{"formula": "Ti₄Co₅Pt", "sg": "P4/mmm, #123", "xc": "SevenNet-l3i5 (machine-learned potential)", "energy of formation [eV/atom]": -0.39}
{"formula": "FeZn3C4", "sg": "Immm", "xc": "SevenNet-0 (machine-learned potential)", "remark": "doubtful: it relaxed to a cell whose proportions differ from the given one's by over 8%", "energy of formation [eV/atom]": 0.62}
{"formula": "MnCoNi₂", "sg": "F4̄3m, #216", "xc": "PET-OMat-S (machine-learned potential)", "energy of formation [eV/atom]": 0.05}
{"formula": "sodium stannite (Na₂SnO₂)", "sg": "P2₁2₁2₁, #19", "xc": "SevenNet-l3i5+D3(BJ) (machine-learned potential)", "energy of formation [eV/atom]": -1.51}
{"formula": "BaSc₂Si₂", "sg": "P4mm, #99", "xc": "PBE", "energy of formation [eV/atom]": -0.36}
{"formula": "Na₂BeSiO₄", "sg": "Pc, #7", "xc": "PBEsol", "energy of formation [eV/atom]": -2.52}
{"formula": "Cu₂InGaO₄", "sg": "Imm2, #44", "xc": "LDA", "remark": "doubtful: it includes the strain energy of another functional's geometry", "energy of formation [eV/atom]": -1.48}
{"formula": "Sr₄Mn₂O₇", "sg": "Cmce, #64", "xc": "PBE+U", "energy of formation [eV/atom]": -2.75}
{"formula": "Ba₂TiSnO₆", "sg": "P4/mmm, #123", "xc": "PBEsol", "remark": "doubtful: it includes the strain energy of another functional's geometry", "energy of formation [eV/atom]": -2.85}
{"formula": "PbPSe3", "sg": "P21/c", "xc": "PBEsol", "energy of formation [eV/atom]": -0.31}
{"formula": "MnSnTe₃", "sg": "R3, #146", "xc": "PBE", "energy of formation [eV/atom]": -0.14}
{"formula": "zinc telluride (ZnTe)", "sg": "P6₄22, #181", "xc": "PET-MAD-S 1.6 (machine-learned potential)", "energy of formation [eV/atom]": -0.43, "observed": "ZnTe (F-43m): formation enthalpy -28.1 kcal/mol (298 K)"}
{"formula": "Li₄AgInSn₂", "sg": "R3̄m, #166", "xc": "PBE", "remark": "doubtful: it includes the strain energy of another functional's geometry", "energy of formation [eV/atom]": -0.31}
{"formula": "scandium orthoaluminate (ScAlO₃)", "sg": "C2/m, #12", "xc": "MACE-MPA-0 (machine-learned potential)", "energy of formation [eV/atom]": -3.34}
{"formula": "Ga₅BN₄P₂", "sg": "P3m1, #156", "xc": "r²SCAN+rVV10", "remark": "doubtful: it includes the strain energy of another functional's geometry", "energy of formation [eV/atom]": -0.48}
{"formula": "CsTlGe₂Cl₆", "sg": "P4/mmm, #123", "xc": "PW91", "remark": "doubtful: it includes the strain energy of another functional's geometry", "energy of formation [eV/atom]": -1.16}
{"formula": "TiSn₃S₈", "sg": "R3̄m, #166", "xc": "PET-OMat-S (machine-learned potential)", "energy of formation [eV/atom]": -0.56}
{"formula": "TlInTe5", "sg": "I-4", "case": "I-4 order with 33% unlike pairs", "xc": "PBEsol", "energy of formation [eV/atom]": -0.11}
{"formula": "Na₄VSiF₁₂", "sg": "R3̄m, #166", "xc": "PBEsol", "energy of formation [eV/atom]": -2.89}
{"formula": "ordered VSi₀.₇₅Ge₀.₂₅", "sg": "Pmmm, #47", "xc": "TPSS", "remark": "doubtful: it includes the strain energy of another functional's geometry", "energy of formation [eV/atom]": -0.31}
{"formula": "ScAlN2", "sg": "R-3m", "xc": "PBEsol", "energy of formation [eV/atom]": -1.66}
{"formula": "eta-AuSn₄", "sg": "Ccce, #68", "xc": "revPBE", "remark": "doubtful: it includes the strain energy of another functional's geometry", "energy of formation [eV/atom]": -0.05, "observed": "AuSn4 (η, Aea2): formation enthalpy -38.7 kJ/mol (273 K)"}
{"formula": "antiperovskite Fe₃ZnN", "xc": "r²SCAN", "remark": "doubtful: it includes the strain energy of another functional's geometry", "energy of formation [eV/atom]": -0.07}
{"formula": "Sn4S2SeTe", "sg": "C2/m", "xc": "PBE", "energy of formation [eV/atom]": -0.35}
{"formula": "Ba2ZrSnO6", "sg": "P4/mmm", "xc": "LAK", "remark": "doubtful: it includes the strain energy of another functional's geometry", "energy of formation [eV/atom]": -3.05}
{"formula": "LaRh₃B₂", "sg": "P6/mmm, #191", "xc": "PBEsol", "energy of formation [eV/atom]": -0.70}
{"formula": "PbSiCSn", "sg": "Pmm2", "xc": "PET-OMAD-S (machine-learned potential)", "energy of formation [eV/atom]": 0.40}
{"formula": "Ga3AlB2P6", "sg": "Cm", "xc": "PET-MAD-S 1.6 (machine-learned potential)", "energy of formation [eV/atom]": -0.37}
{"formula": "Au₅Ga", "sg": "R32, #155", "xc": "PBEsol", "energy of formation [eV/atom]": -0.07}
{"formula": "V₂RuCoGe₂", "sg": "Pmn2₁, #31", "xc": "LDA", "remark": "doubtful: it includes the strain energy of another functional's geometry", "energy of formation [eV/atom]": -0.29}
{"formula": "RuCo₂PdSi₈", "sg": "P4/mmm, #123", "xc": "PBEsol", "remark": "doubtful: it includes the strain energy of another functional's geometry", "energy of formation [eV/atom]": -0.46}
{"formula": "sodium tetrachloroindate (NaInCl₄)", "sg": "P3m1, #156", "xc": "r²SCAN+D4", "energy of formation [eV/atom]": -1.30}